- the gas-phase ligand exchange TiHI3 + AlH3 → TiH2I2 + AlH2I: ωB97X-D3(BJ) Ti-I distance (reacting bond in the first reactant) 2.49 Å, Ti-I Mayer bond order (reacting bond in the first reactant) 1.28, Hirshfeld charge on the Ti in the first reactant 0.24 e, Al-H distance (reacting bond in the second reactant) 1.59 Å, Al-H Mayer bond order (reacting bond in the second reactant) 0.95, Hirshfeld charge on the Al in the second reactant 0.49 e
- the gas-phase ligand exchange Ti(CH3)3I + Al(CH3)3 → Ti(CH3)4 + Al(CH3)2I: ωB97X-D3(BJ) Ti-I distance (reacting bond in the first reactant) 2.56 Å, Ti-I Mayer bond order (reacting bond in the first reactant) 1.08, Hirshfeld charge on the Ti in the first reactant 0.47 e, Al-C distance (reacting bond in the second reactant) 1.96 Å, Al-C Mayer bond order (reacting bond in the second reactant) 1.05, Hirshfeld charge on the Al in the second reactant 0.59 e